Calculated properties

hydroxylated m-HfO2(-111) (2.3 terminal OH and 2.3 μ-OH per nm²), gain peak (mostly the bend of OH bonded to two Hf) in the infrared difference spectrum (after less before, reacting groups only, field normal to the surface, 20 cm-1 line width) of the step O-H* + O-Hf(OH)3* → (O)2Hf(OH)2* + H2O (earlier: HfCl4 binds at O-H and loses Cl as HCl, then H2O replaces the grafted group's Cl with OH, releasing HCl (three times)), simulation cell of 1.3 nm² | r2SCAN+rVV10 (remark: such values missed their lab check in r2SCAN+rVV10; the product may have lower forms) | harmonic wavenumber 1076 cm-1
non-crystalline In-Ga oxide of metal composition In:Ga = 1:1, O atom (bonded to 1 In and 2 Ga; 2.51 Å from the defect) at an O vacancy (charge +2; the missing O was bonded to 3 Ga; nearest metals Ga at 2.0 Å, Ga at 2.2 Å, Ga at 2.3 Å, Ga at 3.2 Å and In at 3.5 Å) | r2SCAN (remark: such values missed their lab check; a learned potential made the glass) | quadrupole coupling C_Q of ¹⁷O 6.07 MHz | field-gradient asymmetry η 0.54
Ni2Al3 in P-3m1, trigonal, W substituting for Al (W_Al), most stable of the symmetry-inequivalent sites, chemical-potential limits from the pure elements or the onset of spontaneous vacancies, other compounds neglected | PBEsol on r2SCAN geometries (remark: not checked against measurements) | solution energy (Ni-rich, W from bulk W) 1.47 eV | solution energy (Al-rich, W from bulk W) 2.51 eV
α-Al2O3 in R-3c, Hg on Al's site, net spin 1 μB at charge +2 and 2 μB at charge +1 | r2SCAN (remark: one charge would lose its carrier to a band; such values missed their lab check) | effective phonon energy (charge +2, along the +2/+1 configuration coordinate) 35 meV | relaxation energy (charge +1, from the geometry of charge +2) 0.81 eV | Huang Rhys factor (charge +1, from the geometry of charge +2) 14 | effective phonon energy (charge +1, along the +2/+1 configuration coordinate) 41 meV | emission width at 0 K (electron capture at charge +2) 0.60 eV
B out-diffusion at the Cu(110) surface, boron at 1.8 atoms per nm², moving from its lowest energy minimum at depths of 2.15 to 4.3 Å to its lowest at depths up to 2.15 Å | RPBE on rescaled rev-vdW-DF2 geometries (remark: not checked against measurements) | overall barrier (without zero-point energy) 0.48 eV
decomposition of TaCl* to Ta* and Cl* on the (110) surface of Al3Ta, Al-terminated and precovered with 17.2 Al per nm², A = 1.4 nm² | harmonic transition-state theory on optB88-vdW//rev-vdW-DF2 (remark: the same calculation in rev-vdW-DF2 missed its lab check on clean surfaces' barriers; the surface itself rearranges; an adsorbed state may be short-lived; a lower path, on which other bonds change too, may exist) | log10 of the backward rate constant in s⁻¹ (300 °C, per site at unit coverages) 10.9
bare ZrN(100) surface, ordered monolayer of the carboxylic acid C19H38O2 (R-COOH → RCOO* + ½ H2, R = octadecyl), areal density 3.18 nm⁻², 1-molecule supercell | rev-vdW-DF2 (remark: this kind of calculation missed its lab check; such tilts were far too large) | tilt of the tails from the surface normal 58 degrees
wurtzite Al0.75Sc0.25N with Si on 4.17% of the cation sites and C on 4.17% of the anion sites, stress-free, one quasi-random Al34Sc12Si2C2N46 cell, lowest unconstrained path found for polarization reversal in 48 formula units | PBEsol (remark: not checked against measurements) | switching barrier 82.6 meV per formula unit
h-BN in P63/mmc, Al on B's site next to N on B's site, at the measured lattice, charge -1, spin 1/2, about C1 symmetry, nucleus: N with 3 N at 1.42 to 1.48 Å, part of the defect, 4.41 Å from the atom with the most spin | DD-PBE0 on HSE06 geometries (remark: this charge is never the stable one; a lower, rearranged state exists) | isotropic ¹⁴N hyperfine coupling a 1.18 MHz | axial ¹⁴N hyperfine coupling b (A∥ = a + 2b) 0.07 MHz | quadrupole coupling eQVzz/h of ¹⁴N -8.18 MHz | net spin on the atom (in its Voronoi cell) 0.000 electrons
monoclinic gallia, S substituting for O (S_O), charge +4, on the O site with 3 Ga at 1.84 to 1.94 Å, atom: S with 2 O at 1.58 to 1.59 Å and 2 Ga at 2.39 to 2.40 Å, part of the defect | PBEsol ΔSCF on r2SCAN geometries (remark: such values missed their lab check, which had only other elements; metastable, as the same atoms form a lower defect) | core-level S 2p binding-energy shift (relative to S on O's site at charge 0) 5.77 eV
non-crystalline In-Zn oxide of metal composition In:Zn = 2:1, O atom (bonded to 2 In and 2 Zn; 2.81 Å from the defect) at an O vacancy holding two H (charge 0; as two H on metals; the missing O was bonded to 2 In and 2 Zn; nearest metals Zn at 2.1 Å, In at 2.3 Å, In at 2.5 Å, In at 3.0 Å and Zn at 3.3 Å) | r2SCAN (remark: such values missed their lab check; a learned potential made the glass; includes a lasting rearrangement of the glass; the sign means little, as η is near 1) | quadrupole coupling C_Q of ¹⁷O -2.83 MHz | field-gradient asymmetry η 0.94
amorphous 2:1:1 indium-gallium-zinc oxide, O atom (bonded to 2 In and 2 Zn; 3.47 Å from the defect) at an O vacancy holding two H (charge 0; as two H on metals; the missing O was bonded to 3 In; nearest metals In at 1.9 Å, In at 2.1 Å, In at 2.3 Å, In at 3.1 Å and Ga at 3.4 Å) | r2SCAN (remark: not checked against measurements; a learned potential made the glass; with the core hole its sign may differ) | initial-state O 1s binding-energy shift (relative to its element's mean in the defect-free film) 0.39 eV | initial-state O 1s binding-energy shift (relative to the same atom without the defect) -0.16 eV